formula, space group, theory, remark, result
ScMn2Ga4, #139, GGA-PBEsol, -, formation energy -0.35 eV per atom
BaSeBr, #71, r²SCAN, -, formation energy -2.14 eV per atom
TiNb3Co8, #156, r²SCAN, doubtful: it includes the strain energy of another functional's geometry, formation energy -0.08 eV per atom
YZnPTe, #166, r2SCAN+D3(BJ), -, unit-cell edge length a 4.105 Å; lattice parameter c 41.13 Å; crystal density 5.193 g/cm^3; mean nearest-neighbour distance 2.699 Å